Simulation summary

crystal  case  method  remark  energy of the molecule beside the bond before it reacts (relative to the free gas and the empty glass) [eV]
OSG (SiCOH) with one methyl group per Si atom (modeled as Si₂₂C₂₂O₃₃H₆₆)  reaction Si-CH3 + HBr → Si-Br + CH4 of one molecule with one Si-CH3 bond, single site chosen for a low-energy transition state: bond length 1.85 Å, Si under attack with 2 O and 2 C neighbors, departing C with 3 H and 1 Si neighbors and angles to the bond of 111°, 111° and 113°  r²SCAN on r²SCAN+rVV10 geometries  not checked against measurements; the glass is a bond-switching model  -0.04